| Formula | Space group | Functional | Result |
|---|---|---|---|
| CaBe2As2 | P-3m1, trigonal | r²SCAN | Bader partial charge averaged over Ca sites 1.42 e; Bader partial charge averaged over Be sites 1.57 e; Bader partial charge averaged over As sites -2.28 e |
| Fe3Cm(BO3)4 | R32, rhombohedral | r²SCAN+U | Bader partial charge averaged over Fe sites 2.02 e; average Bader charge of Cm 2.23 e; Bader partial charge averaged over B sites 2.42 e; Bader partial charge averaged over O sites -1.50 e |
| Ca6SbSe4 | Cmcm, orthorhombic | r²SCAN+rVV10 | Bader partial charge averaged over Ca sites 1.42 e; Bader partial charge averaged over Sb sites -2.10 e; Bader partial charge averaged over Se sites -1.53 e |
| MnTaS4 | P2/m | r²SCAN+rVV10 | Bader partial charge averaged over Mn sites 1.33 e; Bader partial charge averaged over Ta sites 2.17 e; Bader partial charge averaged over S sites -0.87 e |
| Ni2V4O9 | Cc, monoclinic | r²SCAN+U | Bader partial charge averaged over Ni sites 1.32 e; Bader partial charge averaged over V sites 2.09 e; Bader partial charge averaged over O sites -1.22 e |
| Ba3SbAs | P2_1/c, monoclinic | r²SCAN+rVV10 | Bader partial charge averaged over Ba sites 1.25 e; Bader partial charge averaged over Sb sites -1.88 e; Bader partial charge averaged over As sites -1.88 e |
| Rb4AgBr3 | Cmmm | r²SCAN+rVV10 | Bader partial charge averaged over Rb sites 0.81 e; Bader partial charge averaged over Ag sites -0.72 e; Bader partial charge averaged over Br sites -0.85 e |
| ScOsB2 | Pnma, orthorhombic | r²SCAN | Bader partial charge averaged over Sc sites 1.62 e; Bader partial charge averaged over Os sites -0.59 e; Bader partial charge averaged over B sites -0.52 e |
| La2Zn3Sn | Fmmm, orthorhombic | r²SCAN | Bader partial charge averaged over La sites 1.41 e; Bader partial charge averaged over Zn sites -0.55 e; Bader partial charge averaged over Sn sites -1.17 e |
| HgCd3As2Br2 | Pmma, orthorhombic | r²SCAN+rVV10 | Bader partial charge averaged over Hg sites 0.14 e; Bader partial charge averaged over Cd sites 0.71 e; Bader partial charge averaged over As sites -0.52 e; Bader partial charge averaged over Br sites -0.62 e |
| Ba2HfF8 | Pnma, orthorhombic | r²SCAN | Bader partial charge averaged over Ba sites 1.76 e; Bader partial charge averaged over Hf sites 2.90 e; Bader partial charge averaged over F sites -0.80 e |
| Yb7Co4InGe12 | P4/m, tetragonal | r²SCAN | Bader partial charge averaged over Yb sites 1.39 e; Bader partial charge averaged over Co sites -0.45 e; Bader partial charge averaged over In sites -0.52 e; Bader partial charge averaged over Ge sites -0.61 e |
| AuF2 | Cmce, orthorhombic | r²SCAN+rVV10 | Bader partial charge averaged over Au sites 1.22 e; Bader partial charge averaged over F sites -0.61 e |
| La2Fe2Al | Cmmm, orthorhombic | r²SCAN | Bader partial charge averaged over La sites 1.13 e; Bader partial charge averaged over Fe sites -0.80 e; Bader partial charge averaged over Al sites -0.67 e |
| LiY2AlO | P4/mmm, tetragonal | r²SCAN | Bader partial charge averaged over Li sites 0.86 e; Bader partial charge averaged over Y sites 1.53 e; Bader partial charge averaged over Al sites -2.32 e; Bader partial charge averaged over O sites -1.61 e |
| spinel MgIn2O4 | Fd-3m, cubic | r²SCAN | Bader partial charge averaged over Mg sites 1.76 e; Bader partial charge averaged over In sites 1.92 e; Bader partial charge averaged over O sites -1.40 e |
| SrGa3Al | I4mm, tetragonal | r²SCAN | Bader partial charge averaged over Sr sites 1.37 e; Bader partial charge averaged over Ga sites -0.77 e; Bader partial charge averaged over Al sites 0.96 e |
| SrCuAuSi2 | I-4m2, tetragonal | r²SCAN | Bader partial charge averaged over Sr sites 1.38 e; Bader partial charge averaged over Cu sites -0.08 e; Bader partial charge averaged over Au sites -1.04 e; Bader partial charge averaged over Si sites -0.12 e |
| ScZr2NbO | P4/mmm, tetragonal | r²SCAN | Bader partial charge averaged over Sc sites 1.36 e; Bader partial charge averaged over Zr sites 0.83 e; Bader partial charge averaged over Nb sites -1.49 e; Bader partial charge averaged over O sites -1.54 e |
| RbAuNpS3 | Cmcm, orthorhombic | r²SCAN+rVV10 | Bader partial charge averaged over Rb sites 0.83 e; Bader partial charge averaged over Au sites -0.01 e; Bader partial charge averaged over Np sites 2.00 e; Bader partial charge averaged over S sites -0.94 e |
| V2FeRuSb2 | Pm, monoclinic | r²SCAN | Bader partial charge averaged over V sites 1.06 e; Bader partial charge averaged over Fe sites -0.55 e; Bader partial charge averaged over Ru sites -1.10 e; Bader partial charge averaged over Sb sites -0.24 e |
| Rb3ScF6 | Fm-3m, cubic | r²SCAN | Bader partial charge averaged over Rb sites 0.92 e; Bader partial charge averaged over Sc sites 2.23 e; Bader partial charge averaged over F sites -0.83 e |
| YAgOS | Pcca, orthorhombic | r²SCAN | Bader partial charge averaged over Ag sites 0.29 e; Bader partial charge averaged over Y sites 2.18 e; Bader partial charge averaged over O sites -1.41 e; Bader partial charge averaged over S sites -1.07 e |
| YPd2Al | P6_3/mmc, hexagonal | r²SCAN | Bader partial charge averaged over Y sites 1.77 e; Bader partial charge averaged over Pd sites -1.60 e; Bader partial charge averaged over Al sites 1.44 e |